First-principles data

crystal, space group, system, method, remark, substitution energy [eV]
Ag3 Au4 Bi1, "Pmma, orthorhombic", "cadmium at the gold position (Cd_Au) (site 1 of 2), 1/16 substitution", mBEEF, doubtful: it includes the strain energy of another functional's geometry, -0.2
CaSiN2 (calcium silicon nitride), "Pna21, orthorhombic", "oxygen at the nitrogen position (O_N) (site 1 of 2), 1/16 substitution", r²SCAN+D3(BJ)-ATM, -, -0.5
alpha-lead(IV) oxide, "Pbcn, orthorhombic", "nickel at the lead position (Ni_Pb), 1/8 substitution", DFT-r2SCAN, -, 1.7
Ba2 O6 Rh1 Zr1, "Fm-3m, cubic", "scandium at the zirconium position (Sc_Zr), 1/4 substitution", MACE-MPA-0 (machine-learned potential), -, 1.2
AlN, -, "substitutional Bi on the Al site, 1 out of 36", DFT-PBEsol, -, 6.9
TiNi2ZnAl4, I4/mmm, "Ta substituting for Ti, 1 in 4", DFT-r2SCAN, -, 0.3
C3 Hf5 N3 Ti1, "P3m1, trigonal", "boron at the carbon position (B_C) (site 1 of 3), 1/9 substitution", DFT-HSE06, -, 0.8
LaCr2Si2C, P4/mmm, "Mo substituting for Cr, 1 in 8", DFT-PBEsol, -, 0.0
ordered La4As2.5P0.5, "I-4, tetragonal", "zirconium at the lanthanum position (Zr_La) (9-fold site), 1/16 substitution", PET-OMat-S (machine-learned potential), -, 1.2
Cd4 Hg3 Te7, "C2, monoclinic", "vanadium at the cadmium position (site 3 of 4), 1/8 substitution", DFT-PBEsol, -, 1.6
Cl2 Co3 O10 Se4, "C2/m, monoclinic", "lithium at the cobalt position (Li_Co) (site 1 of 2), 1/6 substitution", DFT-PBEsol, -, -2.9
Bi2Al4O9, Pbam, "Ge substituting for O (site 3 of 4), 1 in 18", LAK, doubtful: it includes the strain energy of another functional's geometry, 10.3
Cd1 Gd1 Pd1, "P31m, trigonal", "silver at the palladium position (Ag_Pd) (next to 6 Cd and 3 Gd), 1/9 substitution", MACE-MPA-0 (machine-learned potential), -, 1.0
bcc niobium metal, -, "substitutional zinc (Zn_Nb), 1/32 substitution", rVV10, doubtful: it includes the strain energy of another functional's geometry, 0.1
NiSi2 (nickel disilicide), "I4/mmm, tetragonal", "aluminum at the nickel position (Al_Ni), biaxial ε∥ = -0.75% on (001), doping level 1/8", DFT-PBEsol, -, 3.1
Ru2NiCuAl4, Cm, "Pt substituting for Ni, 1 in 4", r²SCAN+rVV10, doubtful: it includes the strain energy of another functional's geometry, -0.8
Co12 Mo2 Ta1 W1, "P-6m2, hexagonal", "rhenium at the molybdenum position (Re_Mo), 1/6 substitution", SevenNet-l3i5 (machine-learned potential), -, 0.5
L12 VPd3, -, "indium at the vanadium position (In_V), 1/8 substitution", r²SCAN+D3(BJ)-ATM, doubtful: it includes the strain energy of another functional's geometry, -1.0
Mg2 Nb1 O6 Sc1, "R3, rhombohedral", "chlorine at the oxygen position (Cl_O) (site 1 of 2), 1/24 substitution", MS0, doubtful: it includes the strain energy of another functional's geometry, 4.6
Nb4 Si5 Ta2, "C2/c, monoclinic", "tungsten at the tantalum position (W_Ta), 1/8 substitution", r²SCAN+SOC, doubtful: it includes the strain energy of another functional's geometry, 0.7
Ga2 Sb1 Y1, "P4/mmm, tetragonal", "germanium at the antimony position (Ge_Sb), 1/8 substitution", DFT-r2SCAN, -, 0.2
MgPt3O6, Cmmm, "Be substituting for Mg, 1 in 4", mBEEF, doubtful: it includes the strain energy of another functional's geometry, 2.2
SrAl4O7 (strontium dialuminate), "C2/c, monoclinic", "zirconium at the aluminum position (Zr_Al) (site 1 of 2), 1/8 substitution", DFT-HSE06, -, 1.3
Zr6GaBi, Pm-3, "Hf substituting for Zr, 1 in 24", DFT-HSE06, -, 0.2